compound & system & functional & remark & C_Q(⁷¹Ga) [MHz] \\
\hline
low-density a-InGaZnO4 model with ρ = 5.24 g·cm⁻³ & Ga atom (bonded to 4 O; 3.80 Å from the defect) at interstitial H (charge -1; as a hydroxyl; nearest metals Ga at 2.5 Å, In at 2.6 Å, In at 2.8 Å, In at 2.8 Å and In at 3.1 Å) & HSE06 on r²SCAN geometries & such values missed their lab check; a learned potential made the glass; metals trap two of the electrons, and in HSE06 such forms are almost never as stable as charge +1 & -14.1 \\